Calculated properties

We ran r²SCAN on r²SCAN+rVV10 geometries on a free-standing (101) film of 5 cation layers cut from tetragonal (P42/nmc) Hf0.5Zr0.5O2 (indexed on a 3.6 × 3.6 × 5.2 Å cell, Hf and Zr in alternate planes, with 5 H2O taken up on each face per 45 Å² cell) (remark: the same calculation in r2SCAN+rVV10 missed its lab check; it may have no barrier to the lower form; only metastable) and found that its surface energy γ (mean of both faces, relative to the crystal and free H2O at 0 K) is -0.56 J/m².